First-principles data

Task: estimate the MACE-MPA-0 (machine-learned potential) result for PbSi4O9 in C2, monoclinic (remark: without LO-TO splitting).
Answer: highest-frequency Γ mode without LO–TO splitting 1010 cm⁻¹

Task: estimate the LDA result for NbNiSi in P4/nmm, tetragonal.
Answer: DOS near EF (about ±0.4 eV) 0.675 states/eV per atom

Task: estimate the HSE06 result for InGa2BAs4 in R3m (-2.4% biaxial strain in the (0001) plane).
Answer: volume 21.1 Å^3/atom

Q: What does BEEF-vdW give for Ba2InSi3 in Cm, monoclinic (on the lattice of Ba2InGa3)?
A: The DOS near EF (about ±0.2 eV) is 0.546 states/eV per atom.

Q: What does TPSS give for PbSe in P6_3mc, hexagonal (remark: doubtful: it includes the strain energy of another functional's geometry)?
A: The ΔEf is -0.34 eV per atom.
When PbSe (Fm-3m) is measured, the formation enthalpy is -102.9 kJ/mol, or -0.5332 eV/atom (298 K).

Task: estimate the r2SCAN+D3(BJ) result for BiGaSb2S6 in R3m, rhombohedral (on the lattice of BiInSb2S6).
Answer: nearest-neighbor distance averaged over all atoms 2.660 angstrom and average Ga-site bond length (6 nearest neighbors) 2.611 angstrom

Q: What does r2SCAN give for MoIrGe in Imma?
A: The density is 13.44 g/cc, the nearest-neighbor distance averaged over all atoms is 2.496 angstrom, the a-axis length is 4.661 angstrom, the unit-cell edge length b is 5.187 angstrom, the lattice constant c is 7.374 angstrom and the average Ge-site bond length (11 nearest neighbors) is 2.748 angstrom.

Task: estimate the r2SCANh result for Mg3ZnO4 in P-6m2 (+3% uniaxial strain along [11-20], other dimensions held).
Answer: computed lowest direct band-gap energy E_dir 4.095 eV

Task: estimate the PET-OMat-S+D3(BJ) (machine-learned potential) result for HfZrS3Se in Pm.
Answer: ΔEf -1.60 eV per atom

Q: What does PBEsol give for InAsS in P2_1/m, monoclinic?
A: The bulk modulus B is 62 GPa.

Task: estimate the PBEsol result for NbPdGe in P-62m, hexagonal.
Answer: DOS near EF (about ±0.2 eV) 0.836 states/eV per atom, isotropic shear modulus μ (Hill approximation) 86.67 GPa, VRH Young's modulus 226.9 GPa, C11 307.1 GPa, C12 137.1 GPa and C13 158.8 GPa

Task: estimate the rVV10 result for AgSnGaF6 in P3, trigonal.
Answer: volume 13.8 Å^3/atom

Task: estimate the PBEsol+D3 result for CaZn2Ga2N4 in Cm.
Answer: computed lowest direct band-gap energy E_dir 1.118 eV

Q: What does PBEsol give for In2Al5Sb7 in R3m, rhombohedral?
A: The volume is 30.7 Å^3/atom.

Task: estimate the HSE06+D3(BJ) result for ordered Hf0.5Ti0.5Se2 in P2/m, monoclinic (at 2 GPa).
Answer: volume 21.1 Å^3/atom

Task: estimate the PBEsol result for coesite (SiO2) (+1.2% biaxial strain in the (100) plane).
Answer: lowest zone-centre optic mode frequency (negative when imaginary) 75.92 cm⁻¹, average high-frequency dielectric constant 2.663 and static refractive index n(0) averaged over directions 1.632
Measurements on unstrained SiO2 (coesite, C2/c) find a refractive index of 1.6 (at 589 nm). Measurements on unstrained SiO2 (phase not stated) find an electronic permittivity of 2.37.

Task: estimate the SOGGA result for cubic Laves phase YbCo2 (+3% biaxial strain in the (001) plane).
Answer: lowest zone-centre optic mode frequency (negative when imaginary) 111.8 cm⁻¹

Task: estimate the PBEsol result for Sr2CoAuC in P4/mmm, tetragonal.
Answer: lowest zone-centre optic mode frequency (negative when imaginary) 29.71 cm⁻¹

Task: estimate the TM result for RbCdP in P4/nmm, tetragonal.
Answer: ΔEf -0.36 eV per atom

Task: estimate the LDA result for WTi3Si3Ge in Pm.
Answer: DOS near EF (about ±0.2 eV) 0.523 states/eV per atom

Q: What does PBEsol give for Nb4B2SnTe in P-6m2, hexagonal (-2.4% uniaxial strain along [11-20]) (remark: without LO-TO splitting)?
A: The highest-frequency Γ mode without LO–TO splitting is 651 cm⁻¹.

Task: estimate the PBEsol result for BaRhGa3 in I4mm, tetragonal.
Answer: C33 113.6 GPa, C44 33.83 GPa, Drude ħω_p (rms average over x, y and z) 4.906 eV, ħω_p,ab 5.382 eV, free-carrier plasma energy in the c direction 3.780 eV and orientation-averaged ρλ product 12.19 10⁻¹⁶ Ω m²

Q: What does WC give for AuAlS2 in R-3m, rhombohedral?
A: The volume is 19.3 Å^3/atom.

Q: What does HSE06 give for Ti6HfNb2In3 in Cmmm (-1.2% biaxial strain in the (001) plane)?
A: The volume is 18.5 Å^3/atom.